In2O3 in the amorphous phase, H atom (neighbours In at 1.86 Å (which has 5 O), In at 2.34 Å (5 O); nearest O at 2.67 and 2.82 Å) at an O vacancy holding one H (charge +1; as H on metal; the missing O was bonded to 3 In; nearest metals In at 2.3 Å, In at 2.7 Å, In at 2.8 Å, In at 2.8 Å and In at 3.6 Å)
functional: r2SCAN
remark: such values missed their lab check, which had only other elements; a learned potential made the glass
quadrupole coupling C_Q of ²H: 0.036 MHz
field-gradient asymmetry η: 0.37

amorphous InGaZnO4, H atom (of a hydroxyl; nearest O at 0.970 and 2.50 Å; its O has Zn at 1.96 Å (which has 4 O), Ga at 2.08 Å (5 O), Zn at 2.31 Å (5 O)) at interstitial H (charge -1; as a hydroxyl; nearest metals Zn at 2.4 Å, Ga at 2.4 Å, Zn at 2.7 Å, In at 3.1 Å and In at 3.3 Å)
functional: LAK on r2SCAN geometries
remark: such values missed their lab check, which had only other elements; a learned potential made the glass; metals trap two of the electrons, and in HSE06 such forms are almost never as stable as charge +1; includes a lasting rearrangement of the glass
quadrupole coupling C_Q of ²H: 0.292 MHz
field-gradient asymmetry η: 0.01

amorphous In-Ga-Zn-O (In:Ga:Zn = 2:2:1), H atom (of a hydroxyl; nearest O at 0.970 and 2.11 Å; its O has Zn at 2.10 Å (which has 5 O), In at 2.23 Å (5 O), Ga at 2.30 Å (4 O)) at interstitial H (charge -1; as a hydroxyl; nearest metals Zn at 2.5 Å, Ga at 2.5 Å, In at 2.7 Å, Ga at 2.8 Å and Ga at 2.8 Å)
functional: LAK on r2SCAN geometries
remark: such values missed their lab check, which had only other elements; a learned potential made the glass; metals trap two of the electrons, and in HSE06 such forms are almost never as stable as charge +1
quadrupole coupling C_Q of ²H: 0.285 MHz
field-gradient asymmetry η: 0.06

amorphous In-Ga-Zn-O (In:Ga:Zn = 1:1:2), H atom (neighbours Zn at 1.71 Å (which has 3 O), In at 1.91 Å (5 O); nearest O at 2.65 and 2.67 Å) at interstitial H (charge -1; as H on metal; nearest metals Zn at 1.7 Å, In at 1.9 Å, Zn at 3.2 Å, Ga at 3.3 Å and Ga at 3.3 Å)
functional: LAK on r2SCAN geometries
remark: such values missed their lab check, which had only other elements; a learned potential made the glass; usually not the lowest form at this charge
quadrupole coupling C_Q of ²H: 0.077 MHz
field-gradient asymmetry η: 0.05

amorphous In-Ga-Zn oxide (In:Ga:Zn = 4:2:3), H atom (of a hydroxyl; nearest O at 0.974 and 1.89 Å; its O has In at 2.17 Å (which has 5 O), In at 2.32 Å (6 O), In at 2.34 Å (6 O)) at interstitial H (charge +1; as a hydroxyl; nearest metals Zn at 2.4 Å, In at 2.4 Å, In at 2.7 Å, In at 2.8 Å and In at 3.0 Å)
functional: LAK on r2SCAN geometries
remark: such values missed their lab check, which had only other elements; a learned potential made the glass
quadrupole coupling C_Q of ²H: 0.263 MHz
field-gradient asymmetry η: 0.08

amorphous In-Ga-Zn-O (In:Ga:Zn = 5:1:6), H atom (of a hydroxyl; nearest O at 0.970 and 2.22 Å; its O has Zn at 2.05 Å (which has 4 O), In at 2.37 Å (5 O), In at 2.41 Å (6 O)) at interstitial H (charge -1; as a hydroxyl; nearest metals Zn at 2.4 Å, Zn at 2.5 Å, In at 2.6 Å, In at 2.6 Å and In at 3.1 Å)
functional: r2SCAN
remark: such values missed their lab check, which had only other elements; a learned potential made the glass; it may ionize in a larger cell; metals trap two of the electrons, and in HSE06 such forms are almost never as stable as charge +1; includes a lasting rearrangement of the glass
quadrupole coupling C_Q of ²H: 0.291 MHz
field-gradient asymmetry η: 0.04

amorphous In-Ga-Zn-O (In:Ga:Zn = 10:1:1), H atom (neighbours In at 1.80 Å (which has 4 O), In at 2.12 Å (5 O); nearest O at 2.27 and 2.66 Å) at an O vacancy holding one H (charge -1; as H on metal; the missing O was bonded to 4 In; nearest metals In at 1.7 Å, In at 1.9 Å, In at 2.2 Å, In at 3.1 Å and In at 3.7 Å)
functional: HSE06 on r2SCAN geometries
remark: such values missed their lab check, which had only other elements; a learned potential made the glass; it may ionize in a larger cell; metals trap two of the electrons, and in HSE06 such forms are almost never as stable as charge +1
quadrupole coupling C_Q of ²H: 0.066 MHz
field-gradient asymmetry η: 0.09

amorphous In-Ga-Zn-O (In:Ga:Zn = 2:1:2), H atom (neighbours Ga at 1.68 Å (which has 4 O), Zn at 1.88 Å (3 O), In at 2.42 Å (5 O); nearest O at 2.77 and 2.79 Å) at an O vacancy holding one H (charge -1; as H on metal; the missing O was bonded to 1 In, 1 Ga and 1 Zn; nearest metals Ga at 1.9 Å, Zn at 1.9 Å, In at 2.2 Å, In at 3.5 Å and Ga at 3.5 Å)
functional: LAK on r2SCAN geometries
remark: such values missed their lab check, which had only other elements; a learned potential made the glass; it may ionize in a larger cell; metals trap two of the electrons, and in HSE06 such forms are almost never as stable as charge +1
quadrupole coupling C_Q of ²H: 0.058 MHz
field-gradient asymmetry η: 0.46

non-crystalline In-Zn oxide of metal composition In:Zn = 1:3, H atom (neighbours Zn at 1.77 Å (which has 4 O), Zn at 1.90 Å (4 O), In at 2.10 Å (5 O); nearest O at 2.50 and 2.54 Å) at interstitial H (charge -1; as H on metal; nearest metals Zn at 1.8 Å, Zn at 1.9 Å, In at 2.1 Å, Zn at 2.9 Å and Zn at 3.0 Å)
functional: r2SCAN
remark: such values missed their lab check, which had only other elements; a learned potential made the glass; usually not the lowest form at this charge; the sign means little, as η is near 1
quadrupole coupling C_Q of ²H: 0.031 MHz
field-gradient asymmetry η: 0.92

amorphous In-Ga-Zn oxide (In:Ga:Zn = 3:1:1), H atom (of a hydroxyl; nearest O at 0.972 and 2.21 Å; its O has Ga at 1.94 Å (which has 4 O), Zn at 2.06 Å (4 O)) at interstitial H (charge +1; as a hydroxyl; nearest metals Ga at 2.4 Å, Zn at 2.7 Å, Zn at 2.8 Å, Zn at 2.9 Å and Ga at 3.0 Å)
functional: r2SCAN
remark: such values missed their lab check, which had only other elements; a learned potential made the glass
quadrupole coupling C_Q of ²H: 0.281 MHz
field-gradient asymmetry η: 0.04

non-crystalline In-Ga oxide of metal composition In:Ga = 1:5, H atom (neighbours Ga at 1.56 Å (which has 4 O), Ga at 2.03 Å (5 O); nearest O at 2.32 and 2.45 Å) at interstitial H (charge -1; as H on metal; nearest metals Ga at 1.6 Å, Ga at 2.0 Å, Ga at 2.4 Å, In at 3.1 Å and Ga at 3.2 Å)
functional: r2SCAN
remark: such values missed their lab check, which had only other elements; a learned potential made the glass; usually not the lowest form at this charge
quadrupole coupling C_Q of ²H: 0.069 MHz
field-gradient asymmetry η: 0.52

amorphous In-Ga oxide (In:Ga = 1:2), H atom (neighbours In at 1.90 Å (which has 6 O), In at 1.98 Å (4 O), In at 2.45 Å (5 O); nearest O at 2.39 and 2.57 Å) at an O vacancy holding one H (charge +1; as H on metal; the missing O was bonded to 4 In; nearest metals In at 2.1 Å, In at 2.2 Å, In at 2.3 Å, Ga at 3.3 Å and In at 3.6 Å)
functional: LAK on r2SCAN geometries
remark: such values missed their lab check, which had only other elements; a learned potential made the glass
quadrupole coupling C_Q of ²H: 0.052 MHz
field-gradient asymmetry η: 0.20

amorphous In-Ga-Zn-O (In:Ga:Zn = 3:1:2), H atom (neighbours In at 1.82 Å (which has 4 O), In at 1.94 Å (4 O); nearest O at 2.58 and 2.58 Å) at an O vacancy holding one H (charge +1; as H on metal; the missing O was bonded to 3 In and 1 Ga; nearest metals In at 2.0 Å, In at 2.2 Å, In at 2.3 Å, Ga at 2.8 Å and Zn at 3.2 Å)
functional: LAK on r2SCAN geometries
remark: such values missed their lab check, which had only other elements; a learned potential made the glass
quadrupole coupling C_Q of ²H: 0.053 MHz
field-gradient asymmetry η: 0.57

amorphous In-Zn oxide (In:Zn = 1:5), H atom (of a hydroxyl; nearest O at 0.972 and 2.25 Å; its O has Zn at 2.02 Å (which has 4 O), Zn at 2.04 Å (4 O), Zn at 2.20 Å (5 O)) at interstitial H (charge +1; as a hydroxyl; nearest metals Zn at 2.4 Å, Zn at 2.4 Å, Zn at 2.6 Å, Zn at 2.7 Å and Zn at 2.7 Å)
functional: r2SCAN
remark: such values missed their lab check, which had only other elements; a learned potential made the glass
quadrupole coupling C_Q of ²H: 0.279 MHz
field-gradient asymmetry η: 0.04

amorphous In-Ga-Zn-O (In:Ga:Zn = 1:3:2), H atom (neighbours Ga at 1.72 Å (which has 3 O), In at 1.83 Å (4 O); nearest O at 2.65 and 2.75 Å) at an O vacancy holding one H (charge -1; as H on metal; the missing O was bonded to 2 In, 1 Ga and 1 Zn; nearest metals Ga at 1.8 Å, In at 1.9 Å, Zn at 2.6 Å, In at 3.0 Å and Ga at 3.6 Å)
functional: HSE06 on r2SCAN geometries
remark: such values missed their lab check, which had only other elements; a learned potential made the glass; it may ionize in a larger cell; metals trap two of the electrons, and in HSE06 such forms are almost never as stable as charge +1
quadrupole coupling C_Q of ²H: 0.068 MHz
field-gradient asymmetry η: 0.36

non-crystalline Ga-Zn oxide of metal composition Ga:Zn = 2:1, H atom (neighbours Ga at 1.57 Å (which has 3 O); nearest O at 2.38 and 2.42 Å) at an O vacancy holding one H (charge -1; as H on metal; the missing O was bonded to 2 Ga and 1 Zn; nearest metals Ga at 1.4 Å, Zn at 1.5 Å, Ga at 2.1 Å, Zn at 3.1 Å and Ga at 3.3 Å)
functional: HSE06 on r2SCAN geometries
remark: such values missed their lab check, which had only other elements; a learned potential made the glass; metals trap two of the electrons, and in HSE06 such forms are almost never as stable as charge +1
quadrupole coupling C_Q of ²H: 0.077 MHz
field-gradient asymmetry η: 0.12

amorphous In-Ga-Zn-O (In:Ga:Zn = 1:2:1), H atom (neighbours Zn at 1.71 Å (which has 3 O), Zn at 1.71 Å (3 O); nearest O at 2.83 and 2.86 Å) at an O vacancy holding two H (charge +2; as one H on metal and a hydroxyl; the missing O was bonded to 1 Ga and 3 Zn; nearest metals Zn at 1.8 Å, Zn at 1.9 Å, Zn at 2.1 Å, Ga at 2.4 Å and In at 3.4 Å)
functional: r2SCAN
remark: such values missed their lab check, which had only other elements; a learned potential made the glass
quadrupole coupling C_Q of ²H: 0.046 MHz
field-gradient asymmetry η: 0.75

amorphous In-Ga-Zn-O (In:Ga:Zn = 1:3:6), H atom (neighbours Zn at 1.69 Å (which has 3 O), Zn at 1.70 Å (3 O); nearest O at 2.54 and 2.56 Å) at interstitial H (charge -1; as H on metal; nearest metals Zn at 1.7 Å, Zn at 1.7 Å, Ga at 2.6 Å, Zn at 2.7 Å and Ga at 3.0 Å)
functional: HSE06 on r2SCAN geometries
remark: such values missed their lab check, which had only other elements; a learned potential made the glass; usually not the lowest form at this charge
quadrupole coupling C_Q of ²H: 0.054 MHz
field-gradient asymmetry η: 0.51

amorphous In-Ga-Zn-O (In:Ga:Zn = 2:1:1), H atom (neighbours Zn at 1.72 Å (which has 3 O), In at 1.80 Å (4 O); nearest O at 2.48 and 2.63 Å) at an O vacancy holding two H (charge +2; as one H on metal and a hydroxyl; the missing O was bonded to 1 In, 1 Ga and 2 Zn; nearest metals In at 1.8 Å, Zn at 2.0 Å, Zn at 2.2 Å, Ga at 2.4 Å and Zn at 3.6 Å)
functional: HSE06 on r2SCAN geometries
remark: such values missed their lab check, which had only other elements; a learned potential made the glass
quadrupole coupling C_Q of ²H: 0.087 MHz
field-gradient asymmetry η: 0.07

amorphous In-Ga-Zn oxide (In:Ga:Zn = 1:1:4), H atom (neighbours Zn at 1.62 Å (which has 3 O), Zn at 1.80 Å (3 O), Zn at 2.23 Å (4 O); nearest O at 2.46 and 2.82 Å) at an O vacancy holding one H (charge -1; as H on metal; the missing O was bonded to 1 In and 3 Zn; nearest metals Zn at 1.6 Å, Zn at 1.8 Å, In at 2.0 Å, Zn at 2.1 Å and Zn at 3.5 Å)
functional: r2SCAN
remark: such values missed their lab check, which had only other elements; a learned potential made the glass; it may ionize in a larger cell; metals trap two of the electrons, and in HSE06 such forms are almost never as stable as charge +1
quadrupole coupling C_Q of ²H: 0.054 MHz
field-gradient asymmetry η: 0.62

non-crystalline In-Ga oxide of metal composition In:Ga = 1:1, H atom (neighbours Ga at 1.55 Å (which has 3 O), In at 1.92 Å (4 O); nearest O at 2.26 and 2.44 Å) at interstitial H (charge -1; as H on metal; nearest metals Ga at 1.5 Å, In at 1.9 Å, In at 3.1 Å, Ga at 3.2 Å and Ga at 3.2 Å)
functional: LAK on r2SCAN geometries
remark: such values missed their lab check, which had only other elements; a learned potential made the glass; usually not the lowest form at this charge
quadrupole coupling C_Q of ²H: 0.109 MHz
field-gradient asymmetry η: 0.14

amorphous In-Zn oxide (In:Zn = 2:1), H atom (neighbours In at 1.81 Å (which has 4 O), In at 2.12 Å (4 O); nearest O at 2.76 and 2.78 Å) at an O vacancy holding one H (charge +1; as H on metal; the missing O was bonded to 3 In; nearest metals In at 1.8 Å, In at 2.1 Å, In at 3.5 Å, In at 3.6 Å and In at 3.6 Å)
functional: r2SCAN
remark: such values missed their lab check, which had only other elements; a learned potential made the glass; includes a lasting rearrangement of the glass
quadrupole coupling C_Q of ²H: 0.065 MHz
field-gradient asymmetry η: 0.04

amorphous In-Ga-Zn-O (In:Ga:Zn = 1:4:1), H atom (neighbours Ga at 1.55 Å (which has 3 O), Zn at 1.71 Å (4 O); nearest O at 2.22 and 2.59 Å) at interstitial H (charge -1; as H on metal; nearest metals Ga at 1.5 Å, Zn at 1.7 Å, Ga at 2.9 Å, Ga at 3.3 Å and Ga at 3.4 Å)
functional: LAK on r2SCAN geometries
remark: such values missed their lab check, which had only other elements; a learned potential made the glass; usually not the lowest form at this charge
quadrupole coupling C_Q of ²H: 0.102 MHz
field-gradient asymmetry η: 0.21

non-crystalline Ga-Zn oxide of metal composition Ga:Zn = 5:1, H atom (neighbours Ga at 1.61 Å (which has 3 O), Ga at 1.76 Å (3 O); nearest O at 2.40 and 2.65 Å) at an O vacancy holding two H (charge 0; as two H on metals; the missing O was bonded to 3 Ga; nearest metals Ga at 1.6 Å, Ga at 2.0 Å, Ga at 2.1 Å, Ga at 3.5 Å and Ga at 3.5 Å)
functional: LAK on r2SCAN geometries
remark: such values missed their lab check, which had only other elements; a learned potential made the glass
quadrupole coupling C_Q of ²H: 0.094 MHz
field-gradient asymmetry η: 0.17

non-crystalline In-Zn oxide of metal composition In:Zn = 1:2, H atom (neighbours Zn at 1.78 Å (which has 3 O), In at 1.86 Å (3 O); nearest O at 2.53 and 2.60 Å) at an O vacancy holding two H (charge 0; as two H on metals; the missing O was bonded to 4 In; nearest metals In at 2.3 Å, In at 2.6 Å, In at 2.6 Å, In at 2.8 Å and Zn at 3.0 Å)
functional: LAK on r2SCAN geometries
remark: such values missed their lab check, which had only other elements; a learned potential made the glass
quadrupole coupling C_Q of ²H: 0.045 MHz
field-gradient asymmetry η: 0.77

amorphous In-Ga-Zn-O (In:Ga:Zn = 4:1:1), H atom (of a hydroxyl; nearest O at 0.972 and 2.37 Å; its O has In at 2.24 Å (which has 6 O), In at 2.25 Å (6 O), In at 2.46 Å (5 O)) at an O vacancy holding two H (charge +2; as one H on metal and a hydroxyl; the missing O was bonded to 4 In; nearest metals In at 2.1 Å, In at 2.2 Å, In at 2.3 Å, In at 2.7 Å and In at 3.6 Å)
functional: r2SCAN
remark: such values missed their lab check, which had only other elements; a learned potential made the glass; includes a lasting rearrangement of the glass
quadrupole coupling C_Q of ²H: 0.283 MHz
field-gradient asymmetry η: 0.02